Calculated properties

crystal	symmetry	theory	remark	energy of mixing from BiSbSTe2 and BiSbSSe2 in the Cm structure [meV/atom]
monoclinic BiSbSTeSe	Cm	optB86b-vdW	doubtful: it includes the strain energy of another functional's geometry	-8.579